DFT results

bare C54-TiSi2(001), surface Si atom (bonded to 2 Si and 3 Ti, and to C of the adsorbate; 0.1 Å below the adsorbate-free surface's top heavy atom) beside intact adsorbed CH2, coverage 0.64 per nm²
functional: PBEsol ΔSCF on r2SCAN+rVV10 geometries
remark: its lab check passed, but had no case like this; the thin slab distorts; the surface is metastable, as it has a lower form
Si 2p3/2 binding energy (referenced to the Fermi level, calibrated to one measured line): 99.58 eV
Si 2p3/2 CLS relative to the substrate component: 0.43 eV

alpha-cristobalite SiO2 (101) surface carrying 4.9 × 10¹⁴ single silanols/cm², band of the Si-O stretch of OH bonded to Si (mixed with the motion of the slab's own bonds; the higher in wavenumber of 2 such; 2 modes per cell) at the reacting site after the step O-H* + SiMe2(NMe2)2 → O-SiMe(NMe2)2* + CH4, cell area 1.6 nm²
functional: r2SCAN+rVV10
remark: not checked against measurements; the product may have lower forms
infrared band strength per cell for out-of-plane polarisation: 92 km/mol

β-Si3N4(0001) with 6.0 NH2/nm² and 6.0 NH/nm², band of the free N-H stretch of hydrogen-bonded NH2 bonded to Si (the higher in wavenumber of 2 such; one mode per cell) at the reacting site before the step N-H* + N-Hf(NH2)3* → (N)2Hf(NH2)2* + NH3 (earlier: HfCl4 binds at N-H and loses Cl as HCl, then NH3 replaces the grafted group's Cl with NH2, releasing HCl (three times)), cell area 1.5 nm²
functional: rev-vdW-DF2
remark: not checked against measurements
infrared band strength per cell for out-of-plane polarisation: 0.9 km/mol

monoclinic ZrO2, C_{O}, O site, CN = 4 (Zr), d_avg = 2.21 Å, M = 0 μB (q = 0), 1 μB (q = -1), metastable at q = 0
functional: HSE06 hybrid DFT
remark: one charge is never the lowest (negative U)
ε(0/−1) − Ev: 2.50 eV
Ec − ε(0/−1): 2.79 eV

MoH2Cp2 adsorbed on Mo(110) precovered with 4.6 NH per nm², 1.75 nm² cell
functional: optB88-vdW//rev-vdW-DF2
remark: the same calculation in rev-vdW-DF2 missed its lab check on clean surfaces; an adsorbate's ring lies on the surface, and has nearly left its metal; an adsorbed state may be short-lived; it may split as it lands
ΔΔE_ads vs. clean surface (positive = weaker binding): 0.60 eV

reaction IrO(EtCp)* → IrO* + (EtCp)* on Ir(100)
functional: harmonic transition-state theory on rev-vdW-DF2
remark: this method missed its lab check on barriers
log10 of the reverse rate constant in s⁻¹ at 300 °C, per site at unit coverages: -2.5

a-In-Zn-O (cation ratio In:Zn = 1:1), O atom (of those within 4 Å) whose 1s level changes most at an O vacancy holding two H (charge 0)
functional: HSE06 ΔSCF on r2SCAN geometries
remark: not checked against measurements; a learned potential made the glass; some sites aren't minima in HSE06; some sites include a lasting rearrangement of the glass
ΔEB(O 1s) relative to the O average in the defect-free film (mean of 7 sites): 0.01 eV
shift in O 1s core-electron binding energy (ΔCEBE) from the O average of the film without defects, minimum of 7 sites: -0.18 eV
Eb(O 1s, highest of 7 sites) − Eb(O 1s, defect-free film mean): 0.44 eV
1σ width of the O 1s core-level shift (CLS) distribution for 7 sites: 0.21 eV

orthorhombic MoN (space group Pnma), vacancy-assisted Fe migration, replacing molybdenum, paired with a molybdenum vacancy, axes b < c < a, rich limits from the pure elements or spontaneous vacancy formation, competing compounds not considered
functional: optB86b-vdW on r2SCAN geometries
remark: the same calculation in r2SCAN missed its lab check; the perfect host can distort, which makes this less sure; diffusion in real samples may be far faster
activation energy of diffusion with equilibrium vacancies, Mo-rich: 3.42 eV
activation energy of diffusion with equilibrium vacancies, N-rich: 2.34 eV

the reaction RuOF4* → RuOF3* + F* on Ru(0001) precovered with 11.8 F per nm², 1.02 nm² cell
functional: rev-vdW-DF2
Ru–F distance in the transition state, breaking bond: 2.63 Å
magnitude of the TS imaginary frequency with the slab atoms held fixed: 49 cm⁻¹
q_ads(TS), net Bader charge: -1.37 e
ZPVE correction to the forward barrier height: -0.01 eV

cubic TiN (space group Fm-3m), Re_{i}
functional: r2SCAN meta-GGA
remark: not checked against measurements
solution energy of Re relative to bulk Re: 11.11 eV

a-In-Si-O (In:Si = 5:1) containing an H_i defect, In–H–In bridge in charge state -1, bonds of 1.78 and 2.33 Å, min. H···O separation 2.50 Å
functional: r2SCAN meta-GGA
remark: a learned potential made the glass; this method's wavenumbers just missed their lab check
top harmonic frequency among the H vibrations: 1577 cm⁻¹
H Bader charge: -0.42 e

RhAl (space group Pm-3m), free-standing 1.2 nm diameter [110] nanowire, 36 atoms per repeat, as Al18Rh18, 300 K, current along the wire
functional: r2SCAN meta-GGA
remark: not checked against measurements; magnetic here, unlike the bulk, perhaps spuriously; another spin state competes
majority-spin fraction of the ballistic conductance: 51 %

InGaZnO4 (amorphous, low density, 5.24 g/cm³), Zn atom (with a share of the trapped electrons; neighbours O at 1.94, 1.97 and 2.12 Å; nearest metal Ga at 2.47 Å; 1.73 Å from the defect) at an O vacancy holding one H (charge -1; as H on metal; the missing O was bonded to 1 In, 1 Ga and 1 Zn; nearest metals Ga at 1.5 Å, Zn at 1.7 Å, In at 2.3 Å, Zn at 3.0 Å and Zn at 3.3 Å)
functional: LAK on r2SCAN geometries
remark: such values missed their lab check; a learned potential made the glass; it may ionize in a larger cell; metals trap two of the electrons, and in HSE06 such forms are almost never as stable as charge +1
electric quadrupole interaction constant C_Q(⁶⁷Zn): -19.1 MHz
EFG tensor asymmetry: 0.76

zinc at the Σ3 (112)[1-10] symmetric tilt grain boundary in fcc rhodium, one solute per 0.71 nm² of boundary area
functional: GGA-PBEsol
remark: only its sign in r2SCAN was checked against measurements
Δ(2γ_int) per solute atom in the Rice-Wang model, solute in the as-cleaved position (negative = embrittling): -0.49 eV

a-In–Ga–Zn–O with cation ratio In:Ga:Zn = 10:1:1, O atom (bonded to 3 In and 1 Zn; 3.32 Å from the defect) at an O vacancy holding one H (charge -1; as H on metal; the missing O was bonded to 4 In; nearest metals In at 2.0 Å, In at 2.4 Å, Zn at 2.6 Å, In at 2.8 Å and In at 2.8 Å)
functional: LAK on r2SCAN geometries
remark: such values missed their lab check; a learned potential made the glass; it may ionize in a larger cell; metals trap two of the electrons, and in HSE06 such forms are almost never as stable as charge +1; includes a lasting rearrangement of the glass
NQCC C_Q for ¹⁷O: 0.89 MHz

gaseous LaCl2(OEt), name: dichloro(ethoxo)lanthanum
functional: ωB97M-V//ωB97X-D3(BJ)
proportion of La 6s character in the extra electron's orbital in the optimised anion structure: 46 %
proportion of La 5d character in the extra electron's orbital in the optimised anion structure: 33 %
weight of the relaxed anion's excess-electron orbital outside the span of the occupied free-atom shells: 20 %
rms radius of the added electron's orbital at the anion equilibrium geometry: 2.6 Å

Si0.5Ge0.5(100)-(2×1), with one Cl on each dimer atom, etch step H(g) → H (on the site's own Ge), with the surface's Ge-Si and Ge-Cl parted, and Si-Cl formed (the first reaction of H• near the Ge-Si back bond of (*Si)GeCl3; once the site has reacted with 2 Cl2), at a site where one Ge atom starts bonded to Cl at 2.17, Cl at 2.17, Cl at 2.17, Si at 2.52 Å, 1.22 nm² cell
functional: rev-vdW-DF2//r2SCAN+rVV10
remark: r2SCAN+rVV10 missed its lab check on barriers; another bond may react more easily; includes the strain of a crowded layer; one random arrangement of the alloy; semilocal DFT tends to lower or remove radicals' barriers; the path was followed in a higher electronic state
activation barrier relative to the adsorbed state: 0.16 eV
ETS − E_separated reactants: 0.10 eV
highest overall barrier between any state and a later state on the energy profile: 0.16 eV

adsorbed Co(CO)3(NO) on a bare monoclinic HfO2 (-111) surface, not dissociated, surface concentration 0.76E14 cm-2
functional: r2SCAN+rVV10
remark: not checked against measurements
E_ads (negative for stable adsorption): -1.47 eV

gas-phase dissociative electron attachment e⁻ + Se(NH2)(NEt2) → Se(NEt2)⁻ + NH2
functional: B2GP-PLYP-D3(BJ)//ωB97X-D3(BJ)
remark: not checked against measurements
0 K thermochemical threshold energy: 0.68 eV

Si(100)-(2×1), with one H on each dimer atom, band of the rock of CH3 bonded to N (mixed with the antisymmetric N-C stretch of CH3 bonded to N; the 3rd highest in wavenumber of 3 such; 2 modes per cell) at the reacting site after the step Si-H* + Mo(NtBu)2(NMe2)2 → Si-Mo(NtBu)2(NMe2)* + HNMe2, 1.2 nm² cell
functional: r2SCAN+rVV10
remark: the product may have lower forms
assigned motion's contribution to the vibrational band: 73 %

beta-Ga2O3 (space group C2/m), Ca on Ga's site next to Ti on Ga's site, charge +1, spin 1/2, on the Ga site with 6 O at a mean 2.00 Å and the Ga site with 6 O at a mean 2.00 Å, about C1 symmetry, nucleus: Ga with 6 O at 1.93 to 2.07 Å, 2.07 Å from the atom with the most spin
functional: PBEsol on HSE06 geometries
remark: the isotropic part lacks core polarization
Fermi contact term for ⁶⁹Ga: -37.2 MHz
axial hyperfine coupling constant b of ⁶⁹Ga (with A∥ = a + 2b): -0.33 MHz

GaP, O_{P}-Si_{Ga} complex, charge +1, spin 1/2, about Cs symmetry, nucleus: Ga with 4 P at 2.36 to 2.39 Å, 3.82 Å from the atom with the most spin, mean of 2 alike
functional: DD-PBE0 on HSE06 geometries
remark: this charge is never the stable one; the isotropic part lacks core polarization
Fermi contact term for ⁶⁹Ga: 55.5 MHz
axial hyperfine coupling constant b of ⁶⁹Ga (with A∥ = a + 2b): 2.09 MHz

the aqueous conversion of [Sb(C2H4NO2)2(OH)(H2O)] (distorted pentagonal pyramidal, singlet, ligand bound by 2 amine N and 2 carboxyl O) to [Sb(C2H4NO2)2(OH)] (square pyramidal, singlet, ligand bound by 2 amine N and 2 carboxyl O), balanced by liquid water; ligand, in any protonation state: glycinate
functional: LC-ωPBE-D3(BJ)/SMD//B3LYP-D4 with no outer waters
remark: not checked against measurements
standard Gibbs free energy change at 25 °C: -10.0 kJ/mol

h-BN, Mg_{B}-N_{B} complex, defect charge +2, spin quantum number S = 1/2, quasi-C1 symmetry, lattice fixed at experiment
functional: PBEsol on HSE06 geometries
total spin population on the B atoms: 0.05 electrons
total spin population on the Mg atoms: 0.00 electrons
total spin population on the N atoms: 0.95 electrons

Si(OH)3-OH(aq) hydrolysis via Si–O scission, pure water, 6 explicit water molecules added, via the associative pathway
functional: ωB97M-V/SMD//B3LYP-D4
remark: this method missed its lab check
activation free energy at 25 °C (largest rise from the reactants or any earlier minimum): 79.3 kJ/mol
log10(k_Eyring/s⁻¹) per bond at 25 °C in pure water: -1.1

extra Pt atom in organosilicate glass (SiCOH) whose bridges are one-quarter CH2, q = 0, mean over supercells
functional: DD-PBE0 on r2SCAN geometries
remark: not checked against measurements; the glass is a bond-switching model; a lower path may be missing
overall barrier to travel 10 Å from the most stable position: 2.02 eV

interstitial O near the interface of SiO2 on Si(001), 7.0 Å into the Si from interface 1, bonded to 2 Si at charge 0
functional: HSE06 hybrid DFT
remark: one site in one model; shallow levels aren't counted
charge state stable for all Fermi levels in the Si band gap: 0.00 e

(2×1)-reconstructed Ge(100) surface with each dimer atom capped by one H, O atom (in Cl2MoO2; bonded to Mo, and to Ge of the surface) of reacted MoO2Cl2 (inserted into a surface Ge-Ge bond), adsorbed at an areal density of 0.78/nm²
functional: r2SCAN+rVV10
remark: other products may be lower
r(O-Mo): 1.81 Å
adsorbate–surface O–Ge bond length: 1.84 Å
vertical offset Δz from the highest non-H atom of the pre-adsorption surface: 1.2 Å

clean Cu(100), surface Cu atom (bonded to 8 Cu, and to F of the adsorbate; 0.1 Å above the adsorbate-free surface's top heavy atom; one of 6 alike) beside reacted SF6 (split into F3S (with no bond to the surface) and 3 × F (on Cu)), adsorbed at an areal density of 0.99/nm²
functional: PBEsol ΔSCF on r2SCAN+rVV10 geometries
remark: its lab check passed, but had no case like this; other products may be lower
Cu 2p3/2 binding energy (referenced to the Fermi level, calibrated to one measured line): 932.21 eV
Cu 2p3/2 CLS relative to the substrate component: -0.60 eV

loss of H⁺ from [Ru(CH2N5)(H2O)5]⁺ to give [Ru(CH2N5)(OH)(H2O)4] in water, ligand, in any protonation state: 5-aminotetrazolate
functional: LC-ωPBE-D3(BJ)/SMD//B3LYP-D4 with no outer waters and a literature proton hydration energy
remark: the same calculation in ωB97M-V/SMD missed its lab check; the method's mean absolute error on like measurements is 4.1 log units
pKa value at 25 °C: 13.4

hexagonal Ti (space group P6_3/mmc), Fe dissolved
functional: PBEsol on r2SCAN geometries
remark: the same calculation in r2SCAN missed its lab check
equilibrium interstitial diffusion activation energy Q, measured from its lowest-energy site: 0.61 eV

gas-phase ligand-exchange reaction IrH3F3 + AlH3 → IrH4F2 + AlH2F
functional: ωB97M-V//ωB97X-D3(BJ)
Eckart transmission coefficient for the highest-energy transition state at 100 °C: 1
Eckart transmission coefficient for the highest-energy transition state at 200 °C: 1
Eckart transmission coefficient for the highest-energy transition state at 300 °C: 1
Eckart transmission coefficient for the highest-energy transition state at 400 °C: 1